α-CoV2O6 in C2/m, gap: HSE06, wavelength: 285, period: 115, width: 34, height: 172 by r2SCAN+U with the gap of HSE06, with independent particles => film refractive index at 285 nm 3.24, imaginary part of the film's refractive index at 285 nm 0.97